Calculations on InAl₃As₂Sb₂ (R3m) (under 6 GPa) with r²SCAN yield a lowest q = 0 optical phonon frequency ν_opt (minus sign if imaginary) of 38.34 cm⁻¹.

With BEEF-vdW, we obtain for HfTaVSi₆ (P2) a formation enthalpy of -0.43 eV atom⁻¹.